DFT results

Task: estimate the r2SCAN + dilute-defect thermodynamics result for antisite aluminum on the scandium sublattice in ScAl [Pm-3m, #221] (remark: not checked against measurements).
Answer: effective energy of formation of the defect at low temperature, stoichiometric crystal 1.20 eV

Task: estimate the r2SCAN + dilute-defect thermodynamics result for antisite aluminum on the copper sublattice in CuAl [C2/m, #12] (Cu(4i) site with dNN = 2.38 Å (to Al), cell angle β = 125°) (remark: not checked against measurements).
Answer: effective energy of formation of the defect at low temperature, stoichiometric crystal 0.68 eV

Q: What does RPBE + dilute-defect thermodynamics give for antisite scandium on the aluminum sublattice in Al3Sc [Pm-3m, #221] (remark: not checked against measurements)?
A: The effective energy of formation of the defect at low temperature, stoichiometric crystal is 1.55 eV.

Q: What does RPBE + dilute-defect thermodynamics give for an yttrium vacancy defect in YSi [Cmcm, #63] (remark: not checked against measurements)?
A: The effective energy of formation of the defect at low temperature, stoichiometric crystal is 1.93 eV.

Task: estimate the RPBE + dilute-defect thermodynamics result for antisite silicon on the molybdenum sublattice in Mo3Si [Pm-3n, #223] (remark: not checked against measurements).
Answer: effective energy of formation of the defect at low temperature, stoichiometric crystal 1.73 eV

Task: estimate the RPBE + dilute-defect thermodynamics result for a rhenium vacancy defect in Re2Al [I4/mmm, #139] (remark: not checked against measurements).
Answer: effective energy of formation of the defect at low temperature, stoichiometric crystal 2.44 eV

Task: estimate the RPBE + dilute-defect thermodynamics result for antisite molybdenum on the silicon sublattice in Mo5Si3 [I4/mcm, #140] (Wyckoff position 8h, occupied by Si) (remark: not checked against measurements).
Answer: effective energy of formation of the defect at low temperature, stoichiometric crystal 1.02 eV

Task: estimate the RPBE + dilute-defect thermodynamics result for interstitial Si in ScSi [Cmcm] (remark: not checked against measurements).
Answer: effective energy of formation of the defect at low temperature, stoichiometric crystal 3.06 eV